DFT results

Calculations on a Ga atom (bonded to 5 O at 1.85 to 2.23 Å) in amorphous InGaZnO4 of low density (5.53 g/cm³) (defect-free, quenched sample 8) with r2SCAN with semicore states (remark: such values missed their lab check; a learned potential made the glass) yield a ⁷¹Ga QCC (C_Q) of -15.7 MHz. With HSE06 ΔSCF on r2SCAN geometries, we obtain for the metal atom (of those within 4 Å) whose 1s level changes most at an O vacancy (charge +2) in amorphous In-Zn oxide (In:Zn = 1:2) (remark: not checked against measurements; a learned potential made the glass; some sites aren't minima in HSE06; some sites include a lasting rearrangement of the glass) an In 3d XPS BE shift variability between sites where the probed atom is In (1 SD, n = 4) of 0.22 eV. Calculations on the reaction Hf(NMe2)4 → C8H23HfN4* + H* (by C-H scission; Hf(NMe2)4 = tetrakis(dimethylamido)hafnium) at a full inhibitor layer of 3-hexyne (bound by hexyne → C6H9* + ½ H2; 2.7 per nm²) on clean Cu(111) (lateral cell area 1.48 nm², under 10 Pa of gas) with transition-state theory on optB88-vdW//r2SCAN+rVV10 (remark: not checked against measurements; a product has no bond to the surface, and might desorb; an unconfirmed saddle; assumes that the H is carried off; the inhibitors move aside, over an unknown barrier; with estimated vibrations) yield a lg(r_net / s⁻¹) per site, competing pathways excluded, T = 150 °C of -14.3, a lg(r_net / s⁻¹) per site, competing pathways excluded, T = 250 °C of -12.6 and a lg(r_net / s⁻¹) per site, competing pathways excluded, T = 350 °C of -11.5. With r2SCAN+rVV10 with HSE06 band edges + a polaron self-interaction correction, we obtain for the K_{B} defect in h-boron nitride [No. 194] a ZPL energy for electron capture by the -1 charge state of 1.84 eV, an E_rel (e⁻ capture at q = -1) of 0.65 eV, a mean phonon energy of the q → q − 1 electron-capture transition with q = -1 of 128 meV, a lower bound on the HR factor for electron capture at charge -1 of 5.1, a classical nonradiative multiphonon (NMP) barrier for electron capture in charge state -1 of 0.54 eV and a free-to-bound emission linewidth at 300 K (electron capture in charge state -1) of 0.68 eV. With r2SCAN+rVV10//rev-vdW-DF2, we obtain for Mo(N(CH3)2)4 adsorbed on Mo(111) (remark: the same calculation in rev-vdW-DF2 missed its lab check on binding energies) a harmonic Gibbs free energy of adsorption at 10 Pa and 200 °C of -2.27 eV, a harmonic Gibbs free energy of adsorption at 10 Pa and 300 °C of -1.91 eV and a harmonic Gibbs free energy of adsorption at 10 Pa and 400 °C of -1.56 eV. With ωB97M-V//ωB97X-D3(BJ), we obtain for the gas-phase ion-pair formation e⁻ + ScHEt2 → ScHEt⁺ + C2H5⁻ + e⁻ (remark: not checked against measurements) a reaction threshold energy from thermochemistry at 0 K of 8.97 eV. Calculations on Ru(CH2CHCHCH2)(ads) → Ru(ads) + CH2CHCHCH2(ads) on Ru(10-11) with rev-vdW-DF2 (remark: this method missed its lab check) yield an activation energy from the adsorbed reactant of 0.32 eV. With binary-encounter-Bethe (BEB) theory on Hartree-Fock orbitals with an ωB97M-V threshold, we obtain for gaseous Al(OEt)2 (name: diethoxoaluminium) (remark: not checked against measurements) a 50 eV total electron ionisation (EI) cross-section of 15.1 Å², a 70 eV total electron ionisation (EI) cross-section of 16.2 Å², a 100 eV total electron ionisation (EI) cross-section of 16.0 Å², a 200 eV total electron ionisation (EI) cross-section of 12.9 Å², a 500 eV total electron ionisation (EI) cross-section of 7.65 Å² and a 1000 eV total electron ionisation (EI) cross-section of 4.66 Å². Calculations on the reaction Ru(chd)(CO)2* + H2 → Ru(chd)(CO)2(H2) (which leaves the surface) on amorphous SiO2 with 4.1 OH per nm², carrying the product of Ru(chd)(CO)3 → Ru(chd)(CO)2* + CO (1.45 nm² cell) with rev-vdW-DF2//r2SCAN+rVV10 (remark: not checked against measurements; one patch of a glass that a learned potential made; the precursor's own reaction is doubtful; the slab has a lower form) yield a ΔEr for forming the adsorbed products from the non-interacting reactants of -0.31 eV, a ΔE, separated reactants → separated products of 0.26 eV and an energy of desorption of the volatile product of 0.57 eV. With r2SCAN+rVV10, we obtain for the reaction O-H* + Hf(NEtMe)4 → O-Hf(NEtMe)3* + HNEtMe (first ligand exchange) on hydroxylated β-Ga2O3(010) with 5.8 terminal and 5.8 bridging OH/nm² (1.37 nm² surface cell) (remark: not checked against measurements) an adsorption energy before reaction (negative if bound) of -1.76 eV, an energy of reaction between isolated reactants and isolated products of -1.55 eV, a best-site reaction energy including product desorption, from separated reactants to separated products (best of the sites found) of -2.23 eV, a reaction energy to the adsorbed product state, referenced to the separated reactants, before desorption of -2.47 eV and an energy required to desorb the gaseous product of 0.92 eV. With PBEsol on r2SCAN+rVV10 geometries, we obtain for an unsupported (011) nanosheet comprising 8 cationic layers of orthorhombic Pca21-HfO2 (polar c axis, 1×2 supercell, 1 F⁻ adsorbed on the positive surface and as many O replaced by F on the negative surface per 74 Å² cell) (remark: not checked against measurements; includes the effect of the field from its faces' net charge) a slab excess energy over the bulk crystal and isolated HF and H2O at 0 K, divided by the combined area of both faces of 1.280 J m-2 and a total energy referenced to the monoclinic (P21/c) bulk crystal and isolated HF and H2O at T = 0 K of 430.7 meV per cation. With rev-vdW-DF2, we obtain for the reaction AlCpI2* → AlI2* + (Cp)* on Al/Ni-terminated NiAl(110) (remark: this method missed its lab check) an activation energy from the adsorbed reactant of 0.27 eV and a TS energy vs. gas-phase reactant of -1.65 eV. With r2SCAN-D4//ωB97X-D3(BJ), we obtain for the gas-phase dissociative ionization e⁻ + OsS → Os⁺ + S + 2 e⁻ (remark: not checked against measurements; includes a large, rough spin-orbit shift) a reaction threshold energy from thermochemistry at 0 K of 12.53 eV. With DD-r2SCAN, we obtain for the N_{O}–v_{In} pair in bixbyite indium oxide (minimum-energy configuration at every charge state) (remark: not checked against measurements) a lowest principal value of the elastic dipole tensor for q = +4, EF = E_VBM (positive = expansive) of 8.1 eV, an intermediate principal component of the defect elastic dipole in charge state +4, Fermi energy at the valence-band maximum, positive for a defect that expands the host of 14.6 eV and a maximum eigenvalue of the elastic dipole tensor Pij for q = +4 and EF = E_VBM (positive = expansive) of 19.1 eV. Calculations on Si at the Ru(0001)/N-terminated wurtzite AlN(000-1) coincidence interface (substitutional solute on the Ru sublattice at 1.0 Å from the interfacial plane, 0.76 nm² per solute, 4:3 supercell matching, rotation 30°, in-plane strain in AlN of 0.5% and 0.5%) with r2SCAN meta-GGA (remark: not checked against measurements; an idealized interface, with no sites tried inside the AlN) yield a segregation energy relative to a substitutional site in bulk Ru (negative = favorable segregation) of -0.44 eV. With rev-vdW-DF2, we obtain for inward diffusion of H at the ferromagnetic Ni(111) surface (2.1 H atoms/nm², from the lowest-energy site within 2.15 Å below the surface to the lowest-energy site at a depth of 2.15–4.3 Å) a ZPE-uncorrected overall barrier of 0.48 eV, a barrier zero-point correction ΔZPE of 0.06 eV and a pre-exp. factor (300 °C) of 8e+12 s⁻¹. With r2SCAN meta-GGA, we obtain for vacant O site near the boundary between non-crystalline HfO2 and non-crystalline InGa3Zn2O8 (site in the amorphous HfO2 film, 1.0 Å off interface 1, CN = 3 (Hf)) (remark: one site in one model; one charge is only metastable; the same calculation in HSE06 missed its lab check) a defect level (+1/0) above EV of a-InGa3Zn2O8 of 3.08 eV. Calculations on a two-atom system of uncharged Kr and Os in free space (lowest electronic state found, unrestricted calculation) with scalar-relativistic r2SCAN yield a 2M_S at R = 2.4 Å of 4, a 2M_S at R = 2.6 Å of 4, a 2M_S at R = 2.8 Å of 4, a 2M_S at R = 3 Å of 4 and a 2M_S at R = 3.25 Å of 4. With r2SCAN meta-GGA, we obtain for HfO2 in the monoclinic P21/c phase, Ta substituting on 12.5% of cation sites and N on 6.25% of anion sites (zero stress, one Hf28Ta4O60N4 special quasirandom structure (SQS)) (remark: not checked against measurements) a pseudocubic lattice parameter, shortest axis of 5.098 Å, an intermediate pseudo-cubic cell parameter of 5.157 Å and a long-axis lattice parameter of the pseudocubic cell of 5.292 Å. With harmonic transition-state theory on RPBE//rev-vdW-DF2, we obtain for the reaction SiHCl2* → SiHCl* + Cl* on Si-terminated NbSi2(10-12) a log10 kf(200 °C) in s⁻¹ of 10.0, a log10 kf(300 °C) in s⁻¹ of 10.4, a log10 kf(400 °C) in s⁻¹ of 10.7 and a log10 of the reverse rate constant in s⁻¹ at 300 °C, per site at unit coverages of 4.8. With PBE0-D3(BJ)//ωB97X-D3(BJ), we obtain for gaseous CH3CCl3 (name: 1,1,1-trichloroethane) a vertical ionization potential of 10.79 eV. Calculations on single Co atom on freestanding 1H-WSe2 monolayer with one Se vacancy in the top Se layer with HSE06+rVV10 on r2SCAN+rVV10 geometries (remark: not checked against measurements) yield an Ea for penetration of the sheet from above, from the landing site of 3.25 eV and an Ea for penetration of the sheet from below, from the landing site of 1.37 eV. Calculations on H bound to the C vacancy in niobium carbide [No. 225] (H in 6-fold Nb coordination) with r2SCAN meta-GGA yield a minimum H-Nb distance of 2.36 Å and a H offset from the closest perfect-lattice C position (a vacancy) of 0.00 Å. Calculations on the third intermediate in the aqueous cleavage of the Si-O bond of SiF3-OAs(OH)2 (a cluster model of arsenic-doped oxide) by OH⁻ (3 further explicit waters, etchant at 1 mol/L, associative path; at this point: adduct) with ωB97M-V/SMD//B3LYP-D4 yield a Wiberg bond order (WBO) of the silicon–oxygen bond to the leaving group of 0.33, an IAO-derived charge of the silicon center of 1.93 e and a net atomic charge of the leaving O from IAO population analysis of -0.78 e.